[optB88-vdW//rev-vdW-DF2] reaction Co(Cp)* → Co(cyclo[CCHCHCHCH])* + H* on Al/Co-terminated CoAl(110) (remark: this method puts whole depositions too far uphill): reaction energy (each species adsorbed separately) = 0.46 eV
[r2SCAN-D4//ωB97X-D3(BJ)] reaction AsH2(SiH3)(g) + e⁻ → AsH2⁺(g) + SiH3(g) + 2e⁻ (remark: not checked against measurements): thermochemical threshold energy at 0 K = 12.29 eV